Crystal & System & Functional & Remark & Result \\
\hline
Mo/Si-terminated tetragonal MoSi2(110) with one Mo atom at 0.1 Å depth replaced by H & H against the vacancy wall, formation of the vacancy counted & rev-vdW-DF2 & this method missed its lab check on pure metals & substitution energy (H taken from gaseous ½ H2, Mo returned to solid Mo) 1.25 eV; segregation energy (from the like site 4.6 Å deep, negative if this site is favored) -2.87 eV \\
K_W substitutional defect in amorphous Ni55W45 & averaged over the different sites & RPBE on r2SCAN geometries & not checked against measurements; a learned potential made the glass; only 1 site gave a value & substitution energy (against bulk K and bulk W) 5.07 eV \\